Calculated properties

## Cl_Si substitutional defect at the coincidence interface formed by the Si-terminated (111) surfaces of NiSi2 and zinc-blende SiC, A = 1.13 nm² per solute, coincidence lattice of 9:13 surface meshes, azimuthal rotation 13.9°, SiC strained by 2.9% and 2.9%
r2SCAN results
remark: not checked against measurements; an idealized interface, with no sites tried inside the SiC; the conductor would break within itself first; includes a transfer of charge that parted faces wouldn't have
E_seg at the SiC fracture surface vs. a bulk NiSi2 substitutional site (negative = bound): -5.28 eV

## bare Co(0001), ordered monolayer of the thiol C11H25NS (R-SH → RS* + ½ H2, R = 11-aminoundecyl), 4.76 molecules per nm², 1 per cell
rev-vdW-DF2 results
tail gauche bond count: 0 per cell
average number of bonds formed with the substrate: 3 per molecule
average adsorbate–substrate bond length d(S–Co): 2.27 Å

## hexagonal TaB2 (#191), platinum interstitial
optB86b-vdW on r2SCAN geometries results
remark: not checked against measurements; it pushes an atom of B off its site
dissolution energy of Pt, referenced to bulk Pt: 6.42 eV

## adsorbate-free RuO2(110), ordered monolayer of the sulfonic acid C12H26O3S (R-SO3H → RSO3* + H*, R = dodecyl, H* on a surface anion), coverage 5.1 molecules nm⁻², 2 per surface cell
optB88-vdW on rev-vdW-DF2 geometries results
remark: not checked against measurements; r2SCAN+rVV10's magnetism here may be an artefact; not every molecule is bonded to the surface; protons moved, so the layer isn't quite the equation's product; without spin, though the layer may be magnetic
SAM formation energy per molecule vs the unfunctionalized surface and gas-phase precursor (negative if exothermic): -3.44 eV

## conversion of Ru(chd)(CO)3* to co-adsorbed Ru(cyclo[CH2CHCHCHCHCH])(CO)3* and H* on Ru(0001) covered beforehand with 3.8 CO per nm², 1.59 nm² cell, chd: 1,3-cyclohexadiene
r2SCAN+rVV10//rev-vdW-DF2 results
remark: the same calculation in rev-vdW-DF2 missed its lab check on clean surfaces' barriers
ETS − EIS, with the adsorbed reactant as initial state: 1.16 eV
apparent activation energy relative to the gas-phase reactant: -3.27 eV

## vacancy-compensated Ca-doped Hf0.75Zr0.25O2 (monoclinic, P21/c) with 3.12% Ca on cation sites and 1.56% vacancies on O sites, fully relaxed Hf23Zr8CaO63 supercell, one special quasi-random structure
r2SCAN results
remark: not checked against measurements
⟨ε∞⟩: 4.56

## gaseous Mo(C6H6), name: (benzene)molybdenum
G0W0@ωB97X-D3(BJ)//ωB97X-D3(BJ) results
remark: not checked against measurements
binding energy of occupied level 7, counted from the highest, with levels of like energy grouped: 14.4 eV
binding energy of occupied level 8, counted from the highest, with levels of like energy grouped: 15.5 eV
binding energy of occupied level 9, counted from the highest, with levels of like energy grouped: 16.9 eV
binding energy of occupied level 10, counted from the highest, with levels of like energy grouped: 19.2 eV
binding energy of occupied level 11, counted from the highest, with levels of like energy grouped: 23.1 eV
binding energy of occupied level 12, counted from the highest, with levels of like energy grouped: 25.6 eV

## GeSe2 with an amorphous structure, reaction Ge-Se + HF → Ge-F + H-Se of one molecule with one Ge-Se bond, in the cleavage product of an individual 2.56 Å Ge–Se bond chosen for a low-lying transition state, target Ge bearing 2 Se, departing Se shared by 2 Ge, bridging angle 111°
r2SCAN+rVV10 results
remark: a learned potential made the glass
d(Ge–Se) between the attacked and leaving atoms: 4.39 Å
distance between the attacked Ge and the F of the molecule: 1.82 Å
F(molecule)–H(transferred) distance: 1.92 Å
distance d(Se–H) between the leaving and transferred atoms: 1.49 Å

## gaseous RhHCl2, name: dichlorohydridorhodium
binary-encounter-Bethe (BEB) theory on G0W0 levels//ωB97X-D3(BJ) results
remark: not checked against measurements; a ground state's spin is unsure
Maxwellian-averaged ionization rate coefficient at an electron temperature of 2 eV: 2.8e-16 m³/s
Maxwellian-averaged ionization rate coefficient at an electron temperature of 3 eV: 2.6e-15 m³/s
Maxwellian-averaged ionization rate coefficient at an electron temperature of 5 eV: 1.8e-14 m³/s
Maxwellian-averaged ionization rate coefficient at an electron temperature of 10 eV: 9.2e-14 m³/s

## Cl-covered Ni(111) (4.8 Cl atoms per nm² on the terrace), etch step *NiCl + *Cl → NiCl2(g) (the Ni is an adatom, and takes Cl from the terrace), surface area of 0.83 nm² per cell
r2SCAN+rVV10 results
remark: the saddle may be that of another motion
Bader charge of the reacting Cl atom at the transition state: -0.52 e

## tetragonal ordered AlSb0.5As0.5 (#115), aluminum-site silver, ordered alloy, elemental reference states for all atomic chemical potentials
HSE06 results
remark: not checked against measurements
energy of defect formation with the Fermi level at the gap centre: 2.13 eV
most stable charge state with the Fermi level at midgap: -1 e
defect formation energy at the valence band maximum (q = 0): 2.27 eV
defect formation energy at the valence band maximum (q = -1): 2.80 eV
defect formation energy at the valence band maximum (q = -2): 3.77 eV

## amorphous In-Ga oxide (In:Ga = 1:5), O atom (bonded to 1 In and 2 Ga at 1.83 to 2.12 Å) (the higher in coupling of 2 such), defect-free, quenched sample 7
HSE06 on r2SCAN geometries results
remark: such values missed their lab check; a learned potential made the glass
¹⁷O NMR quadrupolar coupling parameter C_Q: 5.62 MHz